Computed values

| Compound | Symmetry | Functional | Volume [Å³/atom] |
|---|---|---|---|
| AuCoSe₂ | R3m, No. 160 | GGA-PBE | 21.6 |
| Mg₂ZnO₃ | Immm, No. 71 | BLYP | 10.1 |